With DFT-PBEsol, we obtain for Al1 As1 O4 (space group P21) a ΔE relative to the C2221 configuration of 176.9 meV atom⁻¹. With vdW-DF-cx, we obtain for Al1 Ga2 N3 (space group F222) (remark: doubtful: it includes the strain energy of another functional's geometry) a ΔE relative to the C2221 configuration of 2.005 meV atom⁻¹.